r2SCAN+rVV10 gives the reaction Si-H* + HfCp(NMe2)3 → Si-NMe2* + HfH(C5H5)(NMe2)2 (HfCp(NMe2)3 = (cyclopentadienyl)tris(dimethylamido)hafnium) on Si(100)-(2×1), with one H on each dimer atom (1.18 nm² cell) a Si-N distance of the bond formed in the reaction, in the product geometry of 1.73 Å.